DFT results

S3 Se1 Zn4 (space group P-43m) by r²SCAN → ΔE(VB1–VB2) 0.00 eV
Rh9 Si2 Ti3 Y3 (space group P-62m) by r²SCAN → 4d-projected electron count per Y site in the occupied bands 2.1, barycentre of the filled part of the Y 4d band referenced to the Fermi energy -2.89 eV, 3d-projected electron count per Ti site in the occupied bands 2.7, barycentre of the filled part of the Ti 3d band referenced to the Fermi energy -2.62 eV, 4d-projected electron count per Rh site in the occupied bands 8.4, barycentre of the filled part of the Rh 4d band referenced to the Fermi energy -3.09 eV
Au5 Cs8 I1 (space group I-4) by r²SCAN → shortest Cs–Au distance 3.63 Å, shortest Cs–I distance 3.79 Å
Am1 Ba2 Co1 Cu2 O7 (space group Pmm2) by r²SCAN+U → 5p-projected electron count per Ba site in the occupied bands 5.9, barycentre of the filled part of the Ba 5p band referenced to the Fermi energy -11.73 eV, 3d-projected electron count per Cu site in the occupied bands 9.2, barycentre of the filled part of the Cu 3d band referenced to the Fermi energy -4.54 eV, 3d-projected electron count per Co site in the occupied bands 7.1, barycentre of the filled part of the Co 3d band referenced to the Fermi energy -3.99 eV
V6SiC3 (space group P21/m) by r²SCAN → interband imaginary permittivity ε″ at 0.5 eV 77, interband imaginary permittivity ε″ at 0.75 eV 53, interband imaginary permittivity ε″ at 1 eV 39, interband imaginary permittivity ε″ at 1.25 eV 34, interband imaginary permittivity ε″ at 1.5 eV 30, interband imaginary permittivity ε″ at 2 eV 23
Mo1 Nb8 (space group I4/mmm) by r²SCAN → shortest Nb–Mo distance 2.80 Å, shortest Nb–Nb bond length 2.84 Å
Nb(PF6)F4 (space group P-1) by r²SCAN+SOC → VB spin splitting 0.00 meV, valence-band linear Rashba/Dresselhaus spin-splitting coefficient 0.00 eV Å, SOC-induced conduction-band spin splitting 0.00 meV, spin-splitting coefficient α for conduction electrons 0.00 eV Å
Fe4 Ge4 Sc2 Zr1 (space group Immm) by r²SCAN → (ρλ)_max (worst transport axis) 62.3 ×10⁻¹⁶ Ω m²